Simulation summary

Within DFT-r2SCAN, Ga-vacancy defect near the interface of a pseudomorphically strained Al₀.₅Ga₀.₅N epilayer on GaN(0001) (Al₀.₅Ga₀.₅N side, 4.1 Å from interface 1, adjacent GaN (0001) with Ga polarity, 4 N bonded site) (remark: one site in one model; a metastable level in HSE06; the defect moves or rebonds away from this site; the same calculation in HSE06 missed its lab check) is found to have a (+3/+2) charge transition level above the VBM of GaN of 0.40 eV.
Within DFT-r2SCAN, a V_N–O complex near the Si₃N₄/polar GaN interface (Si₃N₄/GaN interface #2 (N-polar, (000-1)), 1.4 Å on the amorphous Si₃N₄ side) (remark: one site in one model; one charge is only metastable; the same calculation in HSE06 missed its lab check) is found to have a (+1/0) charge transition level above the VBM of GaN of 3.00 eV.